| crystal | space group | system | functional | result |
|---|---|---|---|---|
| Mg2Cd2ZnTe5 | I-4m2 | - | r2SCAN | length of lattice vector a 4.541 angstrom; c 32.29 angstrom |
| Hf2PtAl2 | P4/mbm | Zn_{Al}, 1 in 16 | r2SCAN | length of lattice vector a 6.434 angstrom; c 4.276 angstrom; mean dopant-site bond length (CN = 9) 2.717 angstrom; relative change in volume per atom -0.177 % |
| Ca2LaCu4Si4 | Immm | - | r2SCAN | length of lattice vector a 4.139 angstrom; cell length b 4.211 angstrom; c 23.42 angstrom |
| Zn6S5Se | Cm | Cl_{S} (site 3 of 5), 1 in 15 | r2SCAN | length of lattice vector a 6.705 angstrom; cell length b 3.872 angstrom; c 19.11 angstrom; mean dopant-site bond length (CN = 4) 2.562 angstrom; relative change in volume per atom 2.231 % |
| CaMg4Ag2 | P42/mnm | - | r2SCAN | length of lattice vector a 8.343 angstrom; c 4.564 angstrom; mass per unit volume 3.691 g/cm3; avg. NN distance rNN 2.876 angstrom; minimum nearest-neighbour distance 2.810 angstrom |
| ferric titanate (Fe2TiO5) | C2/c | Mn_{Fe}, 1 in 8 | HSE06 | length of lattice vector a 10.15 angstrom; cell length b 4.986 angstrom; c 7.021 angstrom; mean dopant-site bond length (CN = 6) 2.015 angstrom; relative change in volume per atom -0.076 % |
| Y2AgAl8 | Cmmm | Zn_{Al} (site 2 of 3), 1 in 24 | r2SCAN | length of lattice vector a 6.107 angstrom; cell length b 6.108 angstrom; c 11.18 angstrom; mean dopant-site bond length (CN = 12) 3.007 angstrom; relative change in volume per atom -0.215 % |
| Ga2Al4N3P3 | P3m1 | Sn_{P} (next to 4 Ga), 1 in 12 | r2SCAN | length of lattice vector a 3.499 angstrom; c 17.37 angstrom; mean dopant-site bond length (CN = 4) 2.494 angstrom; relative change in volume per atom 1.345 % |
| PdAu5In2 | Pbam | - | r2SCAN | length of lattice vector a 6.011 angstrom; cell length b 11.63 angstrom; c 4.111 angstrom |
| NbMnCoGa | - | (110) thin film, about 10 Å thick | PBEsol | length of lattice vector a 4.153 angstrom; cell length b 5.873 angstrom; avg. NN distance rNN 2.482 angstrom; z_max − z_min of the atomic positions 8.537 angstrom |
| Ba2MgAl7 | P-4m2 | - | r2SCAN | length of lattice vector a 4.591 angstrom; c 11.56 angstrom |
| CrMnSe4 | - | sheet | r2SCAN | length of lattice vector a 3.486 angstrom; cell length b 6.022 angstrom; z_max − z_min of the atomic positions 2.948 angstrom |
| HgSbP | P3m1 | Si_{P}, 1 in 24 | r2SCAN | length of lattice vector a 3.869 angstrom; c 5.823 angstrom; mean dopant-site bond length (CN = 6) 2.772 angstrom; relative change in volume per atom -0.031 % |
| LiCuGa2Se4 | I-42m | Zn substituting for Ga, 1 in 10 | r2SCAN | length of lattice vector a 5.542 angstrom; c 11.63 angstrom; mean dopant-site bond length (CN = 4) 2.459 angstrom; relative change in volume per atom 0.106 % |
| A15 Ta3Au | - | Co_{Ta}, 1 in 24 | r2SCAN | length of lattice vector a 5.187 angstrom; mean dopant-site bond length (CN = 14) 2.981 angstrom; relative change in volume per atom -1.334 % |
| VSn3S4Se4 | P2/m | - | r2SCAN+D3(BJ) | length of lattice vector a 6.407 angstrom; cell length b 3.655 angstrom; c 12.03 angstrom |